crystal  system  theory  remark  initial-state chemical shift of the O 1s binding energy from its mean in the defect-free film [eV]  initial-state O 1s core-level binding energy shift relative to the same atom in the defect-free structure [eV]
amorphous In-Ga mixed oxide with a molar In-to-Ga ratio of 1:2  O atom (bonded to 2 In and 1 Ga; 2.46 Å from the defect) at interstitial H (charge -1; as H on metal; nearest metals In at 1.8 Å, Ga at 1.9 Å, Ga at 2.6 Å, In at 2.7 Å and Ga at 3.2 Å)  r²SCAN  not checked against measurements; a learned potential made the glass; usually not the lowest form at this charge; without the cell's charged background, about 0.2 eV higher per unit of positive charge; with the core hole its sign may differ  0.02  0.07
amorphous In-Ga mixed oxide with a molar In-to-Ga ratio of 1:1  O atom (bonded to 1 In and 2 Ga; 2.54 Å from the defect) at an O vacancy with one H 3.3 Å away (charge -1; as H on metal; the missing O was bonded to 1 In and 2 Ga; the metals nearest to the vacant site are In at 1.5 Å, Ga at 1.7 Å, Ga at 2.7 Å, Ga at 3.5 Å and In at 3.7 Å)  r²SCAN  not checked against measurements; a learned potential made the glass; metals trap two of the electrons, and in HSE06 such forms are almost never as stable as charge +1; without the cell's charged background, about 0.2 eV higher per unit of positive charge; with the core hole its sign may differ  0.03  0.05